Formula, Space group, Case, Functional, Remark, Result
beta-Ga2O3, -, "Ca–Li defect pair (CaGa–LiGa), q = 0, S = 1/2, 4-fold and 6-fold coordinated Ga sites with mean O–Ga distances of 1.84 and 2.00 Å, approximate C1 symmetry", DFT-HSE06, -, total spin-up minus spin-down population of the Ca atoms 0.00 electrons; total spin-up minus spin-down population of the Ga atoms 0.00 electrons; total spin-up minus spin-down population of the Li atoms 0.00 electrons; total spin-up minus spin-down population of the O atoms 1.00 electrons
"Si nitride Si-N scission by H3PO4 (Si(NH2)2(OH)-NHSiH3 cluster, aqueous phase)", -, "etchant at 1 mol/L, no additional explicit waters, associative path", ωB97M-V/C-PCM//B3LYP-D4, "this method missed its lab check; the change with temperature is unreliable; probably overstates the barrier, as another protonated group would leave first; ωB97M-V's Si-N barriers are far below those from measured etch rates", base-10 logarithm of the per-bond Eyring rate in s⁻¹ at 80 °C and an etchant concentration of 1 mol L⁻¹ 7.7; base-10 logarithm of the per-bond Eyring rate in s⁻¹ at 160 °C and an etchant concentration of 1 mol L⁻¹ 8.8
TiAl3, I4/mmm, "V migration by the vacancy mechanism, starting from V on Al's site and a vacancy of Al, whose lowest pair has V moved to Ti's site", DFT-r2SCAN, -, net Bader charge of the V atom in the transition state 0.13 e; local magnetic moment on V in the transition state 1.81 μ_B; relaxation volume ΔV_rel at the transition state -1.3 Å³; closest V-Al contact in the saddle-point configuration 2.68 Å; closest V-Ti contact in the saddle-point configuration 2.75 Å
Si(100)-(2×1) surface with every surface dimer terminated by one Cl per atom, -, "etch step Cl(g) → Cl (on its neighbour Si), with the surface's Si-Si parted (the first reaction of Cl• near the Si-Si dimer bond of (*O)(*Si)(*SiCl)SiCl; O inserted in one of its back bonds), simulation cell with a 1.18 nm² cross-section parallel to the surface", RPBE//r²SCAN+rVV10, not checked against measurements; without the halogen atom's spin-orbit coupling, "energy of reaction, separated reactants to product -0.78 eV"
CCCH2CH2C(O)O* + O* -> CCCH2CHC(O)O* + OH* on Ir (100), -, -, RPBE//rev-vdW-DF2, not checked against measurements, ΔEr (each adsorbed species calculated separately) 0.33 eV
wurtzite AlN, -, "Sc–vacancy defect pair (ScAl–VN), charge -2, spin 1/2, about C1 symmetry, nucleus: Al with 4 N at 1.86 to 1.90 Å, 5.27 Å from the atom with the most spin", DFT-HSE06, -, e²qQ/h of ²⁷Al -2.75 MHz; electric field gradient asymmetry parameter 0.78; Voronoi atomic spin population ρ 0.010 electrons; s-orbital spin population in the atom's PAW sphere 0.003 electrons; Np↑ − Np↓ in the atom's PAW sphere 0.004 electrons; integrated d spin density inside the atomic PAW sphere 0.001 electrons
surface reaction SiCl3CH3* → CH3* + SiCl3* on tetragonal MoSi2(110) (Mo/Si termination), -, -, optB88-vdW//rev-vdW-DF2, not checked against measurements, ΔEr (each adsorbed species calculated separately) 0.56 eV
rutile SnO2, P42/mnm, "In on Sn's site, net spin 1 μB at charge 0 and 0 μB at charge -1", DFT-HSE06, from an extrapolated curve; such values missed their lab check, "lattice relaxation energy in charge state 0, starting from the relaxed structure of charge state -1 1.05 eV; Huang–Rhys factor on the q = 0 potential energy surface, starting from the q = -1 structure 34"
the reaction SiHCl3* → SiHCl2* + Cl* on Si-terminated TaSi2(10-12) precovered with 7.9 CH3 per nm², -, 1.53 nm² cell, RPBE//rev-vdW-DF2, "the layer has a lower arrangement that the search missed; the barrier may be too high, as the path starts above the reactants' lowest state; the surface itself rearranges; the layer rearranges into a higher form than its reference, and a lower one may exist; the barrier may be too low, as DFT didn't follow the whole path", ETS relative to the gas-phase reactant 2.48 eV
Al2SbAs, P-4m2, "Ga on Al's site, an ordered alloy, with the pure elements as reservoirs", DFT-HSE06, not checked against measurements, formation energy (EF = Eg/2) 0.21 eV; lowest-formation-energy charge state at midgap 0.00 e; ΔEf(q = 0) with the Fermi energy at the VBM 0.21 eV
baddeleyite-type HfO2, -, "substitutional Se impurity at the O site (SeO), charge +3, spin 1/2, on the O site with 3 Hf at a mean 2.08 Å, about C1 symmetry, nucleus: O with 1 Se at 1.93 Å and 3 Hf at 2.17 to 2.30 Å, 1.93 Å from the atom with the most spin", DFT-HSE06, this charge is never the stable one, Np↑ − Np↓ in the atom's PAW sphere 0.121 electrons
"a rearranged form of bare C54-TiSi2(001), after adsorbing 11.5 Br per nm²", -, 1.57 nm² cell, r²SCAN+rVV10, "a rebuilt layer, which a real surface needn't reach", work function 5.27 eV; work function change relative to the unmodified surface 0.77 eV
α-Al2O3, R-3c, "Ag on Al's site, net spin 1 μB at charge -1 and 0 μB at charge -2", r²SCAN + one-dimensional multiphonon theory with HSE06 coupling, "from an extrapolated curve; other routes probably dominate; such values missed their lab check badly, and real capture can be far faster", hole capture cross section by direct multiphonon emission at 300 K for the defect in charge state -2 6.8e-21 cm²
ScAl, "Pm-3m, cubic", "vanadium impurity atoms dissolved, Δμi ≤ 0 and vacancy E_f ≥ 0 as the only bounds on the rich limits, no limits from other compounds", DFT-r2SCAN, this method missed its lab check; this route is in doubt, "equilibrium Ea for Sc-vacancy-assisted diffusion from the ground-state site, Sc-rich 4.48 eV; Sc-rich equilibrium activation enthalpy of diffusion via V_Al, with its most stable site as the zero of energy 3.43 eV; Al-rich equilibrium activation enthalpy of diffusion via V_Sc, with its most stable site as the zero of energy 1.64 eV; equilibrium Ea for Al-vacancy-assisted diffusion from the ground-state site, Al-rich 4.54 eV"
"Ca/O co-substituted B1-AlN (Ca on 2.08% of cation sites, O on 2.08% of anion sites)", -, "zero external stress, random alloy modelled by one Al47CaN47O SQS", DFT (LDA), the same calculation in r2SCAN+rVV10 missed its lab check, energy referenced to the wurtzite polymorph 203.0 meV per formula unit
MgZnO2 (Pmc2₁) with 12.5% In substitution for Zn (2.6×10²¹ cm⁻³), -, "chemically ordered alloy, periodic neutral impurities, r2SCAN lattice of the undoped host, spin-orbit coupling neglected", TASK on r²SCAN geometries, not checked against measurements, "shift of the valence band maximum on doping, referenced to the host atomic cores -0.106 eV; VBM spectral weight 94 %; In character of the VBM 0.3 %; EC(doped) − EC(undoped) with the host cores aligned -0.588 eV; remaining spectral weight at the bottom of the conduction band 93 %; indium character of the conduction band edge 18 %"
H impurity in a Σ13 [001](510) symmetric tilt boundary of BCC W, -, GB solute coverage = 1.3 atoms nm⁻², DFT-r2SCAN, this method missed its lab check, "strongest-binding-site segregation energy, relative to the most stable site in bulk W (negative if bound) -1.24 eV"
Rh on Pt's site beside a vacancy of Se in free-standing monolayer 1T-PtSe2, -, -, DFT-HSE06, depends on the cell's size; a hybrid suits the metal reservoir poorly; not checked against measurements, "formation energy when neutral (from fcc Rh, fcc Pt and solid Se) 1.90 eV"
Hf on Si's site near the interface of monoclinic HfO2(001) on amorphous SiO2, -, "0.9 Å into the amorphous SiO2 from interface 2, at a site bonded to 4 O", DFT-r2SCAN, one site in one model; one charge is only metastable; the same calculation in HSE06 missed its lab check, trap level Et(0/-1) above EV of monoclinic HfO2 4.74 eV
Ni_Al substitutional defect at the coincidence interface between Al3Sc(111) and O-terminated SiO2(0001) (α-quartz), -, "one solute atom per 0.87 nm², with SiO2 strained 1.7% and 1.7% to fit a 3:4 surface-cell match at 30° rotation", DFT-PBEsol, "not checked against measurements; an idealized interface, with no sites tried inside the SiO2; the partner has distorted; a lower structure may exist; the solute relaxes over 1 Å off that site", "solute binding energy at the most stable site relative to a substitutional site in bulk Al3Sc, negative if bound -1.03 eV"
sp²-bonded amorphous phase of BN, -, "reaction B-N + H2S → B-SH + H-N of one molecule with one B-N bond, one bond chosen as representative, 1.51 Å long, coordination 3 N at the attacked B and 3 B at the leaving N, angles to the bond at that N 102° and 125°", rev-vdW-DF2 on r²SCAN+rVV10 geometries, not checked against measurements; the glass is a bond-switching model, energy of the molecular precursor state relative to the gas-phase molecule plus the empty glass -0.12 eV
amorphous InGaZnO4 surface model (OH coverage = 6.9 nm⁻²), -, "band of the bend of OH bonded to Ga and In (the higher in wavenumber of 2 such; one mode per cell) at the reacting site before the step O-GaMe2* + H2O → O-GaMe(OH)* + CH4 (earlier: GaMe3 binds at O-H and loses Me as CH4), cell covering 1.2 square nanometres", rev-vdW-DF2, "not checked against measurements; one small patch, and a learned potential made the glass", infrared band strength per cell for out-of-plane polarisation 7.8 km/mol
a single Mg adatom at an A step (with a square microfacet) of Mg(0001), -, -, r²SCAN+rVV10, this method missed its lab check on barriers; the saddle is unconfirmed, "Ehrlich–Schwoebel barrier for hopping (step-descent saddle energy minus terrace saddle energy) 0.139 eV; ES barrier for descent by exchange, E_saddle(step) − E_saddle(terrace) -0.014 eV"
β-Si3N4(0001) with 6.0 NH2 and 6.0 NH per nm², -, "C atom (in a molecule with no bond to the surface; bonded to H and 2 C; one of 4 alike) of intact adsorbed benzotriazole, coverage 0.67 per nm²", PBEsol ΔSCF on r²SCAN+rVV10 geometries, "its lab check passed, but had no case like this", BE(C 1s) relative to E_vac of the surface prior to adsorption (single-line experimental calibration) 289.14 eV
Mo, Im-3m, "randomly placed Ag atoms on Mo sites, 12.0 per 100 lattice sites", DFT-PBEsol, -, "r.m.s. atomic displacement √⟨u²⟩ relative to the lattice sites 0.08 Å; largest principal strain against the perfect crystal at equal volume, in any cell, uncertain by up to 2 points 0.2 %"
rutile TiO2, "P4_2/mnm, tetragonal", "substitutional Au impurity at the Ti site (AuTi), spin magnetic moments of 1 and 0 μB in charge states -2 and -3, respectively, metastable in charge state -2", r²SCAN + one-dimensional multiphonon theory with HSE06 coupling, "the carrier changes its orbital on the way; depends on the cell's size; a lower state was found; such values missed their lab check badly, and real capture can be far faster", "direct multiphonon electron capture cross-section at 300 K, charge state -2 1.4e-15 cm²"
reaction Ru(acac)2(CO)2* → Ru(acac)(CO)2* + acac* on Ru(10-15) precovered with 5.9 CO per nm², -, "1.69 nm² cell, acac: acetylacetonate", optB88-vdW//rev-vdW-DF2, the same calculation in rev-vdW-DF2 missed its lab check on clean surfaces' barriers; DFT didn't follow the whole path, forward activation barrier from the adsorbed reactant 1.17 eV
amorphous phase of In-Ga-Zn-O with 2:3:1 cation stoichiometry, -, "O vacancy holding one H (charge 0; as H on metal; the missing O was bonded to 1 In, 1 Ga and 1 Zn; nearest metals Ga at 1.9 Å, Zn at 2.0 Å, In at 2.1 Å, In at 3.2 Å and In at 3.2 Å)", HSE06 on r²SCAN geometries, not checked against measurements; a learned potential made the glass; it may ionize in a larger cell; this form is never the stable one in HSE06, "second-moment width √M2 of the full In, Ga and H ESR hyperfine envelope 845.2 mT; root-mean-square width of the entire electron spin resonance spectrum arising from indium, gallium and hydrogen hyperfine interactions (neglecting the nucleus that broadens it most) 22.0 mT; spin participation ratio (as a fraction of a cell of about 170 atoms) 0.021"
reaction Ni(Me-amd)2(g) + Al(CH3)3(g) → NiAl(s) + CH3NC(CH3)NCH2(g) + CH3CHNCH3(g) + 3/2 C2H4(g) + HCN(g) + 5/2 H2(g), -, "Me-amd: N,N'-dimethylacetamidinate", RPBE//rev-vdW-DF2, "this method missed its lab check, putting depositions too far uphill", "ΔEel for the reaction 1.96 eV; free energy change of the reaction at 200 °C, 1 bar of each gas -1.72 eV; free energy change of the reaction at 300 °C, 1 bar of each gas -2.35 eV; free energy change of the reaction at 400 °C, 1 bar of each gas -2.99 eV"
aqueous [Ba(C6H5O7)(OH)(H2O)6]²⁻ ion, -, "distorted bicapped square antiprismatic, singlet, ligand bound by 1 alcohol OH and 2 carboxyl O, protonated at coordinated alcohol O; ligand, in any protonation state: citrate", B3LYP-D4/C-PCM with no outer waters, -, O-H bond distance (most positive H) 0.969 Å; E_ZPE 718.3 kJ/mol; ligancy of Ba 10.0
amorphous In-Ga oxide (In:Ga = 2:1), -, "O atom (bonded to 4 In at 2.11 to 2.37 Å), defect-free, quenched sample 8", HSE06 on r²SCAN geometries, such values missed their lab check; a learned potential made the glass, ¹⁷O NMR quadrupolar coupling parameter C_Q 2.05 MHz
a-Ga-Zn-O (cation ratio Ga:Zn = 2:1), -, "O atom (neighbours Ga at 1.82 Å (which has 4 O), Ga at 1.94 Å (4 O), Ga at 1.95 Å (4 O); 1.69 Å from the defect) at an O vacancy (charge +2; the missing O was bonded to 2 Ga and 1 Zn; nearest metals Ga at 1.9 Å, Ga at 2.1 Å, Zn at 2.5 Å, Ga at 3.4 Å and Ga at 3.5 Å), 1 eV smearing, energy calibration from the experimental ZnO peak position", r²SCAN with a full core hole, not checked against measurements; a learned potential made the glass, cross section at the 1st of 3 maxima in the O K-edge NEXAFS spectrum 1.72 Mb; X-ray absorption cross-section σ at the 2nd of 3 O K-edge peaks 0.80 Mb; absolute height of the 3rd of 3 oxygen K-edge absorption peaks 0.54 Mb